Formula & Case & Functional & Remark & ¹⁷O quadrupolar coupling constant C_Q [MHz] \\
\hline
am-InGaZnO₄ & O atom (bonded to 1 In, 1 Ga and 1 Zn; to 2 In, 1 Ga and 1 Zn without the defect; 2.34 Å from the defect) at an O vacancy (charge +2; the missing O was bonded to 1 In, 1 Ga and 2 Zn; nearest metals Zn at 2.2 Å, Zn at 2.4 Å, In at 2.4 Å, Ga at 3.0 Å and In at 3.6 Å) & LAK on r²SCAN geometries & such values missed their lab check; a learned potential made the glass; includes a lasting rearrangement of the glass & 5.67 \\